DFT results

- Al2SnSe [I-42d]: r²SCAN shear modulus of elasticity 28 GPa, Young's modulus of elasticity 71 GPa
- InSnAsSe [R3m]: HSE06+D3 volume per atom 29.3 Å³ per atom
- Cd4TeS3 [P3m1]: G0W0@r²SCAN (with r²SCAN's spin-orbit coupling added) computed Eg^dir (G0W0+SOC) 0.77 eV, computed G0W0+SOC direct–fundamental gap difference 0.00 eV
- GeAsSe [P-3m1], (0001)-oriented surface: r²SCAN+rVV10 E_surf 0.15 J/m^2
- wurtzite GaP [P63mc], temperature: 300: Boltzmann equation in the hybrid HSE06 Tr(κph)/3 at 300 K at the HSE06 level 114.0 W/m-K, lowest principal lattice thermal conductivity (LTC) at 300 K from an HSE06 phonon BTE calculation 109.38 W/m-K, HSE06 Boltzmann-transport lattice thermal conductivity anisotropy (highest/lowest direction) at 300 K 1.07, average fractional linewidth Γ/ω at T = 300 K from the HSE06 phonon BTE 0.50 %, ratio of coherences' conductivity κC to total lattice thermal conductivity at 300 K (Boltzmann equation, HSE06) 0.00 % [experiment: GaP (zincblende, F-43m): thermal conductivity = 110 W/(m K) (298 K)]
- DyNiSb2 [P4/nmm]: r²SCAN RMS Fermi velocity vF,rms 5.18 10⁵ m/s, maximum-to-minimum plasma frequency ratio 1.82
- Zr4MoGe3 [P-31m], spin-orbit: if heavy: r²SCAN r2SCAN square-wire resistivity ρ (w = 8 nm, T = 300 K, any SOC correction included) 91.8 μΩ·cm
- AlSi2C2N [R3m]: r²SCAN volume per atom 10.4 Å³ per atom
- AgZn2GaSe4 [I-42m]: DD-RSH-CAM with spin-orbit coupling computed energy by which the lowest direct gap exceeds the band gap with the DD-RSH-CAM functional 0.00 eV
- ordered W0.5Mo0.5S2 [P-6m2], temperature: 300: r²SCAN+rVV10 κph ∥ c (300 K, BTE, r2SCAN) 1.60 W/m-K, κL enhancement of the isotopically pure crystal over natural abundance at 300 K in r2SCAN with van der Waals interactions 24.4 %
- SrFe2Al4Si2 [P4/mmm]: r²SCAN volume per atom 16.2 Å³ per atom
- VMoTe2Cl2 [P3m1]: r²SCAN+rVV10 shear modulus of elasticity 18 GPa, Young's modulus of elasticity 45 GPa
- K2SrBeI4Br2 [Cmc21]: r²SCAN calculated density 3.44 g/cm3, energy above the convex hull of competing phases 28 meV/atom, cohesive energy per atom 3.10 eV/atom
- chalcocyanite (CuSO4), temperature: 300: Boltzmann equation in r²SCAN+U mean fractional phonon linewidth ⟨Γ/ω⟩ at T = 300 K from r²SCAN+U 3.3 %, wave-like tunneling fraction of the lattice thermal conductivity at 300 K from the Boltzmann transport equation with r2SCAN+U 18.28 %
- Ba3Nd2F12 [P-6]: DFT-LDA calculated density 5.74 g/cm3, energy above the convex hull of competing phases 60 meV/atom
- Cu2In3Sn [Fmm2]: r²SCAN shear modulus of elasticity 35 GPa, Young's modulus of elasticity 91 GPa
- LiRu7N [Amm2]: r²SCAN attenuation length at a wavelength of 30.4 nm from time-dependent DFT 19.4 nm, attenuation length at a wavelength of 58.4 nm from time-dependent DFT 4.3 nm, TDDFT reflectance at 30.4 nm 0.98 %, TDDFT reflectance at 58.4 nm 26.1 %
- Ni3Ge2 [Pmmn]: r²SCAN net spin moment 0.00 μB/atom
- Hf2CBr2 [P-3m1]: r²SCAN+D4 shear modulus of elasticity 29 GPa, Young's modulus of elasticity 74 GPa
- CuBe2 [Fd-3m], spin-orbit: if heavy: r²SCAN ρph(300 K) along the best-conducting direction (r2SCAN, SOC-corrected where applicable) 4.78 μΩ·cm, ratio of worst-direction to best-direction resistivity in r2SCAN, after any SOC correction 1.00, phonon contribution to the resistivity at 77 K from Ziman's formula with the r2SCAN functional and any spin-orbit coupling (SOC) correction 0.32 μΩ·cm, phonon-limited TCR at 300 K (r2SCAN, including any SOC correction) 0.484 % per K, Drude relaxation time at 300 K (r2SCAN, with any spin-orbit correction) 29.5 fs, ħω_p (r2SCAN, incl. any SOC correction) 5.89 eV
- stannite Cu2CdSiTe4 [I-42m], temperature: 300: derived from AMSET without the carriers' screening of phonons (r²SCAN's bands fitted to HSE06's, with spin-orbit coupling), and from the phonons' Boltzmann equation (r²SCAN) figure of merit zT at 600 K and optimal hole doping, with κl scaled from its 300 K value 0.5
- CsAlSe2 [C2/c], (010)-oriented surface: r²SCAN E_surf 0.10 J/m^2
- CuGaAl4Se8 [P-42m]: r²SCAN shear modulus of elasticity 27 GPa, Young's modulus of elasticity 67 GPa
- cotunnite-type ZrO2 [Pnma]: r²SCAN with independent particles and G0W0's gap, where absorption reaches 1 per μm (remark: 0.93 eV above the gap) E(α = 1 μm⁻¹) 5.61 eV